(1 1 0) Ca3LaGe2 surface in Pmc21, no. 26, 12.7 Å film | HISS | work function 3.4 eV
MnSeF in P3m1, no. 156, two-dimensional crystal, 2 layers | LDA+U (remark: doubtful) | work function 6.0 eV
(0 0 1) Sc2N surface in I41/amd, no. 141, 7.1 Å film | r2SCAN meta-GGA | work function 2.9 eV
(1 0 0) Hf2Co2In surface in P4/mbm, no. 127, 10.6 Å film | HSEsol | work function 3.6 eV
(1 0 0) YMn2B2 surface in I4/mmm, no. 139, 5.1 Å film | r2SCAN meta-GGA (remark: doubtful) | work function 4.1 eV
PtCoGe in P3m1, (11-20) surface, 8.1 Å film | BEEF-vdW | work function 5.0 eV
(1 0 0) Ag2CuInSe4 surface in I-42m, no. 121, 14.2 Å film | HSE06 hybrid DFT (remark: doubtful: this k-mesh is coarse for a metal) | work function 5.7 eV
Hf6CN2 in P-31m, (11-20) surface, 8.3 Å film | r2SCAN meta-GGA | work function 3.5 eV
NbWS3Se, sheet | r2SCAN-L (remark: doubtful) | work function 5.9 eV
(0 1 0) Pd5Ag surface in Cmmm, no. 65, 5.9 Å film | r2SCAN meta-GGA | work function 5.1 eV
(1 1 0) Sc3Zn2Ga surface in P4/mmm, no. 123, 4.7 Å film | GGA-PBEsol | work function 3.7 eV
Ni4Au2Sn7, (001)-oriented film, about 8 Å thick (on the ordered crystal's own axes), with Si for the outermost Sn | HSE06 hybrid DFT | work function 4.8 eV
Hf2TaS4Se2 in C2/m, no. 12, two-dimensional crystal, 1 layer | HSE06+D3(BJ) | work function 5.2 eV
LaHfNbN3 in P21/m, (100) surface, 16.7 Å film | HSE06 hybrid DFT | work function 3.1 eV
(0 0 1) FeCo4Ni4 surface in I4/mmm, no. 139, 5.2 Å film | DFT-LDA | work function 4.7 eV
ScGeTe3, Se_Te (next to 3 Ge and 3 Sc) in a sheet, 1 in 12 | r2SCAN meta-GGA | work function 5.5 eV
(1 1 0) Sc5PdGa4 surface in P4/mmm, no. 123, 9.4 Å film | GGA-PBEsol | work function 3.8 eV
La2Rh2Pd in Immm, (100) surface, 4.6 Å film | GGA-PBEsol | work function 3.2 eV
(11-20) ZrCo2P2 surface in P-3m1, no. 164, 3.6 Å film | MS-PBEl | work function 4.2 eV
(1 0 0) Ru3RhAl4 surface in I4/mmm, no. 139, 8.4 Å film | r2SCAN meta-GGA | work function 4.8 eV
(0 0 1) FeAs4 surface in C2/m, no. 12, 4.6 Å film | HSE06 hybrid DFT (remark: doubtful) | work function 4.5 eV
(1 1 0) TiNbCN surface in I41md, no. 109, 4.6 Å film | HSE06 hybrid DFT | work function 3.6 eV
Y4Zn3Al in R-3m, (10-10) surface, 5.8 Å film | r2SCAN+D3(BJ) | work function 3.2 eV
Zr2NiAsP in P63/mmc, (11-20) surface, 5.7 Å film | HSE06 hybrid DFT | work function 4.1 eV